At the r2SCAN molecular dynamics level, one impact of a neutral 5 eV H atom on clean (111)-oriented copper surface (target at 0 K, bombarded at normal incidence, line of incidence 0.71 and 1.90 Å from two Cu atoms in the top surface plane, depth zero at the highest host atom, negative on the vacuum side) (remark: the total energy wasn't well conserved; one trajectory, not a mean; leaves out the loss to the electrons, which may be larger) shows a PE gain (t = 0.3 fs) of -0.10 eV, a PE gain (t = 2.2 fs) of -1.08 eV, a PE gain (t = 4 fs) of -2.16 eV, a PE gain (t = 5.8 fs) of -0.36 eV, a PE gain (t = 6.7 fs) of 1.61 eV and a PE gain (t = 8 fs) of -1.13 eV.

According to r2SCAN molecular dynamics, one impact of a neutral 14.3 eV Xe atom on clean (111)-oriented platinum surface (impact at 45° to the surface normal on a slab at 0 K, incoming line at perpendicular distances of 1.17 and 1.94 Å from two uppermost Pt atoms, depth positive below the highest host atom and negative above) (remark: one trajectory, not a mean) has a PE gain (t = 84.3 fs) of 5.95 eV, a PE gain (t = 92.6 fs) of 4.89 eV, a PE gain (t = 134.2 fs) of 3.90 eV, a PE gain (t = 173.5 fs) of 4.08 eV, a PE gain (t = 232 fs) of 4.22 eV and a PE gain (t = 271.1 fs) of 3.58 eV.

At the r2SCAN molecular dynamics level, one impact of a neutral 35 eV Ar atom on Si(100)-(2×1):Br with one Br per dimer Si atom (incident along the normal, aimed at a point 0.1 Å from the highest Si atom, on a line that passes 0.77 Å from Br 2.1 Å above the top and 0.10 Å from Si at the top, slab at 0 K, depths below the host's highest atom, negative above it) (remark: one trajectory, not a mean) shows a PE gain (t = 32.4 fs) of 4.97 eV, a PE gain (t = 41 fs) of 6.91 eV, a PE gain (t = 69.5 fs) of 4.66 eV, a PE gain (t = 82.8 fs) of 8.68 eV, a PE gain (t = 95.6 fs) of 11.95 eV and a PE gain (t = 122.6 fs) of 13.61 eV.

At the r2SCAN molecular dynamics level, one impact of a neutral 25 eV Ar atom on Si0.5Ge0.5(100)-(2×1), with one Cl on each dimer atom (incident along the normal, on a line that passes 0.53 Å from Cl 2.0 Å above the top and 1.22 Å from Ge at the top, slab at 0 K, depths below the host's highest atom, negative above it) (remark: one trajectory, not a mean) shows a PE gain (t = 1.2 fs) of -0.01 eV, a PE gain (t = 7.1 fs) of 0.07 eV, a PE gain (t = 13 fs) of 0.98 eV, a PE gain (t = 19.3 fs) of 6.17 eV, a PE gain (t = 25.7 fs) of 12.62 eV and a PE gain (t = 29.6 fs) of 11.67 eV.